Calculated properties

ordered CdSe<sub>0.75</sub>Te<sub>0.25</sub> (#160), (11-20)-oriented surface, d<sub>slab</sub> = 6.6 Å
functional: HISS
calculated band gap: 2.56 eV

Cr3GaN (R-3m)
functional: r²SCAN+SOC
DOS near E<sub>F</sub> (about ±0.4 eV): 0.909 states/eV per atom

HfTi<sub>2</sub>GeO<sub>8</sub> (#71), P<sub>O</sub> (next to 1 Hf and 2 Ti), 1-in-32 replacement
functional: HSE06
energy of substitution: 7.23 eV

Sb<sub>5</sub>Se<sub>8</sub> (#216), (001)-oriented surface, d<sub>slab</sub> = 11.7 Å
functional: r²SCAN+D4+SOC
work function Φ: 4.79 eV

CdHg<sub>2</sub>Zn<sub>2</sub>S<sub>5</sub> (#160), Bi<sub>Cd</sub>, 1-in-4 replacement
functional: PET-OMAD-S (machine-learned potential)
energy of substitution: 1.46 eV

Au3Zn13 (Amm2), neutral N interstitial, 32-atom cell
functional: HSE06
DOS near E<sub>F</sub> (about ±0.4 eV): 0.218 states/eV per atom

Y5P4Sb (R-3m), (11-20) surface, 8.0 Å film
functional: BEEF-vdW
remark: doubtful: it includes the strain energy of another functional's geometry
surface energy: 1.36 J/m²

KTiS2 (R3m), neutral K vacancy, 28-atom cell, from the pure elements
functional: PBEsol
E<sub>form</sub>: 0.61 eV